DFT results

Pt4AgZn5 in P4/mmm, tetragonal, neutral vacant zinc site (site 2 of 3), 40-site supercell | PBEsol | DOS within ~0.4 eV of EF: 0.243 states/eV per atom
AgCu2SbSe4 in I-42m, Bi substituting for Sb, 1 in 4 | BEEF-vdW | DOS within ~0.4 eV of EF: 0.382 states/eV per atom
ScNbC2 in P63/mmc, hexagonal | PBEsol | DOS within ~0.4 eV of EF: 0.257 states/eV per atom
CaCu2O3 in Pmmn, orthorhombic | HISS | DOS within ~0.4 eV of EF: 0.180 states/eV per atom
Fe3Co4 in R-3m, rhombohedral, nickel replacing cobalt (site 2 of 2), 1/16 substitution | HSE06 | DOS within ~0.4 eV of EF: 0.250 states/eV per atom | spin polarization near EF: -18.44 % | net spin magnetisation per cell: 65.97 Bohr magnetons | highest spin magnetic moment among all atomic sites: 3.324 Bohr magnetons
LaPd5Ag2 in C2/m, monoclinic | PBEsol | DOS within ~0.4 eV of EF: 0.403 states/eV per atom
MgY2Pd3Al4 in P-4m2, tetragonal, platinum replacing palladium (8-fold site), 1/12 substitution | PBEsol | DOS within ~0.4 eV of EF: 0.583 states/eV per atom
PuCl3 in P63/m, hexagonal | PBEsol (remark: doubtful) | DOS within ~0.4 eV of EF: 1.759 states/eV per atom | spin polarization near EF: 100 %
Ni2AuGa in P4/mmm, tetragonal | PBEsol (remark: doubtful: the average over energy may be far from the value at the Fermi level itself, and can even change the other way) | DOS within ~0.4 eV of EF: 0.681 states/eV per atom
MoPt2-type WPt2, sodium replacing tungsten, 1/9 substitution | r²SCAN+D3(BJ) | DOS within ~0.4 eV of EF: 0.497 states/eV per atom
MnSnIn4S8 in R3m, rhombohedral | LDA (remark: not the ground state) | DOS within ~0.4 eV of EF: 0.314 states/eV per atom | spin polarization near EF: -55.18 % | highest spin magnetic moment among all atomic sites: 1.499 Bohr magnetons
Al in I4/mmm, tetragonal | r²SCAN-L | DOS within ~0.4 eV of EF: 0.368 states/eV per atom